{"formula": "Li2TaOsO6", "sg": "R3", "xc": "MACE-MPA-0 (machine-learned potential)", "volume [Å³ per atom]": 10.7}
{"formula": "MgZnIn4O8", "sg": "F-43m", "xc": "r²SCAN", "formation energy [eV per atom]": -1.98}
{"formula": "SnCdTe2", "sg": "R-3m", "xc": "LDA", "density of states within about 0.2 eV of the Fermi level [states/eV per atom]": 0.289, "mean Fermi velocity [10⁵ m/s]": 6.837}
{"formula": "Na2AuP", "sg": "Cmcm", "xc": "GGA-PBE", "density [g/cm³]": 5.144, "mean distance to the nearest neighbour [Å]": 2.676, "lattice constant a [Å]": 8.756, "lattice constant b [Å]": 6.816, "lattice constant c [Å]": 5.926, "mean distance from the Na site to its 15 nearest neighbours [Å]": 3.357}